## monoclinic RuAuF7 in P21/c
r²SCAN+rVV10 results
atomic volume: 13.6 Å³/atom

## tetragonal Sn3Pd2Co2Zr3 in I-4m2
DFT (r2SCAN) results
modulus of elasticity in shear: 64 GPa
Young's modulus: 167 GPa

## monoclinic Mn2Li6ON2S in Pc
DFT (r2SCAN) results
maximum on-site magnetic moment: 3.50 μ_B
J_s: 0.00 T
ferromagnetic stabilization energy relative to the lowest competing magnetic order: -776 meV per magnetic atom

## K3TiTe3 in Cmce, (001) surface
r²SCAN+rVV10 results
ionization potential: 2.93 eV

## cubic GaFe4V3 in Im-3m
DFT (r2SCAN) results
maximum on-site magnetic moment: 2.52 μ_B
J_s: 0.62 T
absolute DOS spin polarization at E_F: 12 %

## monoclinic Pt3P4 in P21/c
r²SCAN+rVV10 results
atomic volume: 16.8 Å³/atom

## tetragonal Au2CrV4Nb in P-4m2, (110) slab
DFT (r2SCAN) results
surface energy per unit area: 2.40 J m-2

## L12 Pd3Mn in Pm-3m
DFT (r2SCAN) results
remark: the magnetic order is undecided
maximum on-site magnetic moment: 4.18 μ_B
J_s: 0.00 T
absolute DOS spin polarization at E_F: 0.00 %
ferromagnetic stabilization energy relative to the lowest competing magnetic order: -4 meV per magnetic atom
experimental value: Pd3Mn (phase not stated): ordered moment 4 μB (for Mn, neutron diffraction)

## monoclinic SnZr2S6 in C2/m
r²SCAN+rVV10 results
atomic volume: 23.1 Å³/atom

## tetragonal BiAcOS2 in P4/nmm, (001) slab
r²SCAN+rVV10 results
ionization potential: 5.33 eV

## tetragonal Al4CoFe in P4/mmm
DFT-PBEsol results
remark: the magnetic order is undecided
net magnetic moment μ: 0.06 μB/atom

## triclinic TaRuO5 in P-1
r²SCAN+rVV10 results
maximum on-site magnetic moment: 1.29 μ_B
J_s: 0.00 T
ferromagnetic stabilization energy relative to the lowest competing magnetic order: -99 meV per magnetic atom

## trigonal Ti8N9 in P-3m1, nonmagnetic calculation
DFT (r2SCAN) results
volumetric mass density: 4.89 g/cm3
atomization energy per atom: 6.50 eV atom⁻¹
density of states at the Fermi level: 0.289 per eV per atom

## Pd3C2 in P31m
DFT (r2SCAN) results
atomic volume: 13.3 Å³/atom

## monoclinic Sc2BaO4 in C2/c
DFT (r2SCAN) results
ΔH_f: -3.61 eV atom⁻¹

## orthorhombic CoBaN in Pnma
DFT (r2SCAN) results
volumetric mass density: 5.73 g/cm3
formation energy ΔE_cp relative to the most competing phases: -68 meV atom⁻¹
atomization energy per atom: 4.40 eV atom⁻¹
density of states at the Fermi level: 0.04 per eV per atom

## tetragonal MnSr3O5 in P4/nmm
r²SCAN+U results
calculated minimum direct energy gap: 1.30 eV

## monoclinic AuPd6Fe in C2/m, (31-2) slab
DFT (r2SCAN) results
surface energy per unit area: 1.45 J m-2

## monoclinic Ba3Sb2P4 in P21
DFT (r2SCAN) results
volumetric mass density: 4.49 g/cm3
formation energy ΔE_cp relative to the most competing phases: 53 meV atom⁻¹
atomization energy per atom: 3.67 eV atom⁻¹

## orthorhombic BiSbS in Pmmn
r²SCAN+rVV10 results
net magnetic moment μ: 0.00 μB/atom

## orthorhombic RaNaP in Pnma, (001) slab
DFT (r2SCAN) results
surface energy per unit area: 0.51 J m-2

## spinel magnesium scandium selenide in Fd-3m, (310) slab
DFT (r2SCAN) results
surface energy per unit area: 0.65 J m-2

## monoclinic GaAuSiO5 in P21/c
DFT (r2SCAN) results
ΔH_f: -1.77 eV atom⁻¹

## hexagonal ZnCo in P-6m2
DFT (r2SCAN) results
atomic volume: 12.1 Å³/atom